First-principles data

CaPbS2 (space group Fd-3m)
functional: derived from a search for surface states (r²SCAN+rVV10)
semilocal E_g(surface)/E_g(bulk): 100 %

ordered CuGaW1.5Mo0.5O8 (space group P1)
functional: derived from a search for surface states (r²SCAN)
remark: may differ on a face or cut of like energy; a learned potential puts a cut that couldn't be used 0.27 J/m² lower
semilocal E_g(surface)/E_g(bulk): 100 %

NaCl-type radium oxide
functional: derived from a search for surface states (r²SCAN)
semilocal E_g(surface)/E_g(bulk): 92 %

MgCdSi2As4 (space group Pc)
functional: derived from a search for surface states (r²SCAN)
semilocal E_g(surface)/E_g(bulk): 79 %

BeSi4O9 (space group Ccc2)
functional: derived from a search for surface states (r²SCAN)
semilocal E_g(surface)/E_g(bulk): 92 %

Mg4CdO5 (space group I4/m)
functional: derived from a search for surface states (r²SCAN)
remark: may differ on a face or cut of like energy
semilocal E_g(surface)/E_g(bulk): 83 %

PbI2 (space group Fd-3m)
functional: derived from a search for surface states (r²SCAN+rVV10)
remark: may differ on a face or cut of like energy
semilocal E_g(surface)/E_g(bulk): 85 %

ZnAl4As4Te (space group Cmc21)
functional: derived from a search for surface states (r²SCAN)
semilocal E_g(surface)/E_g(bulk): 85 %

ZnBeS2 (space group Pmn21)
functional: derived from a search for surface states (r²SCAN)
semilocal E_g(surface)/E_g(bulk): 99 %

InPO4 (indium orthophosphate) (space group Pnma)
functional: derived from a search for surface states (r²SCAN)
remark: may differ on a face or cut of like energy
semilocal E_g(surface)/E_g(bulk): 89 %

TlGaTe2 (space group C2/c)
functional: derived from a search for surface states (r²SCAN)
semilocal E_g(surface)/E_g(bulk): 100 %

zinc-blende aluminum monophosphide (space group F-43m)
functional: derived from a search for surface states (r²SCAN)
semilocal E_g(surface)/E_g(bulk): 79 %